First-principles data

With r²SCAN, we obtain for Cu2Al3 in P-3m1 a reflectance (λ = 450 nm) of 59 %, a reflectance (λ = 550 nm) of 58 %, a reflectance (λ = 633 nm) of 58 % and a reflectance (λ = 650 nm) of 58 %.